DFT results

1. gaseous Hf(OSiH2OSiH2N(CH3)2)(N(CH3)2)2Cp: ωB97X-D3(BJ) electric dipole magnitude 2.82 D
2. gaseous [TiCl4]2: PBE0-D3(BJ) dipole moment of the molecule, μ 0.03 D, highest occupied molecular orbital eigenvalue, ε_HOMO -9.57 eV, theoretical frontier orbital energy gap 5.83 eV, ZPVE 31.6 kJ mol⁻¹, S° at T = 298 K 573 J/(mol K), harmonic ν̃ of the most intense IR band 514 cm-1
3. gaseous [ZnMe(SH)]2: PBE0-D3(BJ) dipole moment of the molecule, μ 0.78 D, highest occupied molecular orbital eigenvalue, ε_HOMO -7.18 eV, theoretical frontier orbital energy gap 6.24 eV, ZPVE 237.2 kJ mol⁻¹, S° at T = 298 K 483 J/(mol K), harmonic ν̃ of the most intense IR band 565 cm-1
4. pair of neutral La and Hg atoms in vacuum, lowest-lying state found, taken as positive with the positive pole at Hg: scalar-relativistic r2SCAN dipole moment with the atoms 0.4 Å apart -3.12 D, dipole moment with the atoms 0.45 Å apart -4.46 D, dipole moment with the atoms 0.5 Å apart -4.62 D, dipole moment with the atoms 0.6 Å apart -3.14 D, dipole moment with the atoms 0.7 Å apart -1.07 D, dipole moment with the atoms 0.8 Å apart 1.70 D
5. gaseous HfCl4(AsH3): PBE0-D3(BJ) dipole moment of the molecule, μ 3.97 D, highest occupied molecular orbital eigenvalue, ε_HOMO -8.47 eV, theoretical frontier orbital energy gap 6.49 eV, ZPVE 76.0 kJ mol⁻¹, S° at T = 298 K 458 J/(mol K), harmonic ν̃ of the most intense IR band 375 cm-1
6. pair of neutral Mg and Bi atoms in vacuum, lowest-lying state found, taken as positive with the positive pole at Bi: scalar-relativistic r2SCAN dipole moment with the atoms 0.25 Å apart 0.30 D, dipole moment with the atoms 0.3 Å apart 1.73 D, dipole moment with the atoms 0.35 Å apart 2.70 D, dipole moment with the atoms 0.4 Å apart 1.68 D, dipole moment with the atoms 0.45 Å apart -0.62 D, dipole moment with the atoms 0.5 Å apart -1.29 D
7. pair of neutral He and Hf atoms in vacuum, lowest-lying state found, taken as positive with the positive pole at Hf: scalar-relativistic r2SCAN dipole moment with the atoms 0.1 Å apart -0.28 D, dipole moment with the atoms 0.125 Å apart -0.27 D, dipole moment with the atoms 0.15 Å apart -0.27 D, dipole moment with the atoms 0.2 Å apart -0.26 D, dipole moment with the atoms 0.25 Å apart 0.31 D, dipole moment with the atoms 0.3 Å apart 0.39 D
8. gaseous AlMe2Ph, name: dimethyl(phenyl)aluminium: ωB97M-V without VV10//ωB97X-D3(BJ) permanent dipole moment (PDM) 0.02 D
9. gaseous Ga(allyl)3, name: tris(allyl)gallium: ωB97M-V without VV10//ωB97X-D3(BJ) permanent dipole moment (PDM) 0.77 D
10. gaseous ReO3, name: rhenium trioxide: ωB97M-V without VV10//ωB97X-D3(BJ) permanent dipole moment (PDM) 1.84 D
11. gaseous Rh(Me-amd)(SiH3)2(CO), Me-amd: N,N'-dimethylacetamidinate: ωB97X-D3(BJ) electric dipole magnitude 4.32 D
12. gaseous Pd(allyl)2, name: bis(allyl)palladium: ωB97M-V without VV10//ωB97X-D3(BJ) permanent dipole moment (PDM) 0.00 D
13. pair of neutral Li and Ta atoms in vacuum, lowest-lying state found, taken as positive with the positive pole at Ta: scalar-relativistic r2SCAN dipole moment with the atoms 0.125 Å apart 0.03 D, dipole moment with the atoms 0.15 Å apart 0.44 D, dipole moment with the atoms 0.2 Å apart 0.54 D, dipole moment with the atoms 0.25 Å apart 0.70 D, dipole moment with the atoms 0.3 Å apart 0.90 D, dipole moment with the atoms 0.35 Å apart 1.11 D
14. gaseous RhH2(C2H4)2(acac), acac: acetylacetonate: ωB97X-D3(BJ) electric dipole magnitude 0.59 D
15. gaseous TaCl5(CO): PBE0-D3(BJ) dipole moment of the molecule, μ 1.34 D, highest occupied molecular orbital eigenvalue, ε_HOMO -8.77 eV, theoretical frontier orbital energy gap 5.09 eV, ZPVE 37.2 kJ mol⁻¹, S° at T = 298 K 452 J/(mol K), harmonic ν̃ of the most intense IR band 352 cm-1
16. gaseous RhI(CO)3, name: tricarbonyliodorhodium: ωB97M-V without VV10//ωB97X-D3(BJ) permanent dipole moment (PDM) 3.19 D
17. gaseous CH2CHCHCHCCH: PBE0-D3(BJ) static dipole moment 0.59 D, orbital energy of the HOMO, ε_HOMO -6.60 eV, theoretical HOMO-LUMO gap (E_LUMO − E_HOMO) 5.01 eV, zero-point vibrational energy 250.1 kJ mol⁻¹, standard-state entropy at 298 K 327 J/(mol K)
18. gaseous NiCl2(NCMe), name: (acetonitrile)dichloronickel: ωB97M-V without VV10//ωB97X-D3(BJ) permanent dipole moment (PDM) 8.78 D
19. pair of neutral Nb and Te atoms in vacuum, lowest-lying state found, taken as positive with the positive pole at Te: scalar-relativistic r2SCAN dipole moment with the atoms 0.8 Å apart 0.28 D, dipole moment with the atoms 0.9 Å apart 0.52 D, dipole moment with the atoms 1 Å apart 0.73 D, dipole moment with the atoms 1.1 Å apart 0.79 D, dipole moment with the atoms 1.2 Å apart 0.51 D, dipole moment with the atoms 1.3 Å apart 1.19 D
20. gaseous (COF)2, name: oxalyl fluoride: ωB97M-V without VV10//ωB97X-D3(BJ) permanent dipole moment (PDM) 0.00 D, orientationally averaged static electronic polarizability 4.74 Å^3
21. gaseous In(allyl)Me2, name: (allyl)dimethylindium: ωB97M-V without VV10//ωB97X-D3(BJ) permanent dipole moment (PDM) 0.69 D
22. pair of neutral Ca and Mn atoms in vacuum, lowest-lying state found, taken as positive with the positive pole at Mn: scalar-relativistic r2SCAN dipole moment with the atoms 0.2 Å apart 1.57 D, dipole moment with the atoms 0.25 Å apart 1.54 D, dipole moment with the atoms 0.3 Å apart -3.00 D, dipole moment with the atoms 0.35 Å apart -2.87 D, dipole moment with the atoms 0.4 Å apart -2.89 D, dipole moment with the atoms 0.45 Å apart -2.89 D
23. gaseous SiCl3N(C(CH3)(NCH(CH3)2))(CH(CH3)2): PBE0-D3(BJ) static dipole moment 7.10 D, orbital energy of the HOMO, ε_HOMO -7.04 eV, theoretical HOMO-LUMO gap (E_LUMO − E_HOMO) 6.22 eV, zero-point vibrational energy 662.1 kJ mol⁻¹, standard-state entropy at 298 K 568 J/(mol K)
24. gaseous YCl3(SMe2): PBE0-D3(BJ) dipole moment of the molecule, μ 4.99 D, highest occupied molecular orbital eigenvalue, ε_HOMO -8.56 eV, theoretical frontier orbital energy gap 7.25 eV, ZPVE 211.3 kJ mol⁻¹, S° at T = 298 K 476 J/(mol K), harmonic ν̃ of the most intense IR band 368 cm-1
25. gaseous GeCl3(OSiH3): PBE0-D3(BJ) dipole moment of the molecule, μ 0.97 D, highest occupied molecular orbital eigenvalue, ε_HOMO -9.32 eV, theoretical frontier orbital energy gap 7.28 eV, ZPVE 89.1 kJ mol⁻¹, S° at T = 298 K 429 J/(mol K), harmonic ν̃ of the most intense IR band 957 cm-1
26. gaseous Ir(CH3)(CO)2: ωB97X-D3(BJ) electric dipole magnitude 1.87 D
27. gaseous SiCl(OH)3: PBE0-D3(BJ) dipole moment of the molecule, μ 0.65 D, highest occupied molecular orbital eigenvalue, ε_HOMO -9.19 eV, theoretical frontier orbital energy gap 8.62 eV, ZPVE 118.4 kJ mol⁻¹, S° at T = 298 K 344 J/(mol K), harmonic ν̃ of the most intense IR band 821 cm-1
28. an isolated pair of neutral I and Re atoms, lowest electronic state found, positive if the Re end is positive: scalar-relativistic r2SCAN dipole moment with the atoms 1.5 Å apart -0.57 D, dipole moment with the atoms 1.6 Å apart -0.03 D, dipole moment with the atoms 1.8 Å apart 0.76 D, dipole moment with the atoms 2 Å apart 0.92 D, dipole moment with the atoms 2.2 Å apart 1.18 D, dipole moment with the atoms 2.4 Å apart 0.39 D
29. gaseous PtMe(cod), name: (1,5-cyclooctadiene)(methyl)platinum: ωB97M-V without VV10//ωB97X-D3(BJ) permanent dipole moment (PDM) 3.67 D
30. pair of neutral Sc and Os atoms in vacuum, lowest-lying state found, taken as positive with the positive pole at Os: scalar-relativistic r2SCAN dipole moment with the atoms 1.3 Å apart -4.29 D, dipole moment with the atoms 1.4 Å apart -4.62 D, dipole moment with the atoms 1.5 Å apart -4.77 D, dipole moment with the atoms 1.6 Å apart -4.84 D, dipole moment with the atoms 1.8 Å apart -4.39 D, dipole moment with the atoms 2 Å apart -4.80 D
31. gaseous Zr(C14H20NSi2)(NMe2) (C14H20NSi2 has SMILES C[Si](C)([N-][Si](C)(C)[c-]1cccc1)[c-]1cccc1), from the crystal with space group P21/c, 4 formula units per primitive cell: rev-vdW-DF2 magnitude of the molecular dipole 1.07 D, ⟨Zr–N⟩ 2.132 angstrom, ⟨Zr–C⟩ 2.545 angstrom
32. gaseous NH2Cl: PBE0-D3(BJ) dipole moment of the molecule, μ 1.95 D, highest occupied molecular orbital eigenvalue, ε_HOMO -7.53 eV, theoretical frontier orbital energy gap 6.61 eV, ZPVE 69.8 kJ mol⁻¹, S° at T = 298 K 240 J/(mol K), harmonic ν̃ of the most intense IR band 1061 cm-1